Simulation summary

Compound, Symmetry, Case, Theory, Remark, Result
"bare tetragonal SrTiO3(001), TiO2-ended", -, "ordered monolayer of the alcohol C12H26O (R-OH → RO* + H*, R = dodecyl, H* on a surface anion), molecules packed at 3.3 per nm², 1 to a cell", rev-vdW-DF2, this kind of calculation missed its lab check; such changes were mostly too negative, "vacuum level shift ΔE_vac on coating, excluding band bending -0.65 eV"
monoclinic hafnium oxide, "P21/c, no. 14", "calcium atom occupying a hafnium lattice site neighboring interstitial copper, charge -3, atom: Ca with 7 O at 2.27 to 2.38 Å and 1 Cu at 2.58 Å, part of the defect", PBEsol ΔSCF on r2SCAN geometries, "such values missed their lab check, which had only other elements", Ca 2p core-level binding energy shift relative to substitutional Ca on the Hf site in charge state -2 -0.27 eV